Sn3HfO8 (space group C222, orthorhombic) by DFT-HSE06 => Debye characteristic temperature from elastic data 399.6 K
SrPtO3 (space group Cmcm, orthorhombic) by MACE-MPA-0+D3(BJ) (machine-learned potential) (remark: without LO-TO splitting) => ω_max(Γ) 558 cm-1
Al8P5Bi3 (space group Amm2, orthorhombic) by DFT-r2SCAN => bulk modulus K 69 GPa
CeRu2CP (space group Cmcm, orthorhombic), +2.25% biaxial (001) strain at constant perpendicular cell length by DFT-r2SCAN => density of states N(E) averaged over approximately E_F ± 0.2 eV 1.146 states/eV per atom, elastic strain energy 19.92 meV/atom, mean in-plane normal stress in the tension-positive convention 9.157 GPa
Mg2Pt4B (space group Cmmm, orthorhombic), P = 6 GPa by DFT-HSE06 => density of states N(E) averaged over approximately E_F ± 0.2 eV 0.221 states/eV per atom
SnGeS3 (space group P-31m) by DFT (LDA) => density of states N(E) averaged over approximately E_F ± 0.2 eV 0.471 states/eV per atom
AgRu2Al3In (space group Amm2, orthorhombic), +3.6% biaxial (001) strain at constant perpendicular cell length by DFT-PBEsol => calculated band gap E_g 0.00 eV
Ca2VO4 (space group I4/mmm, tetragonal) by PBEsol+DMFT => largest long-lived d-shell local moment in the paramagnetic state 0.615 μB, largest instantaneous d-shell magnetic moment 1.571 μB, quasiparticle mass enhancement 1.993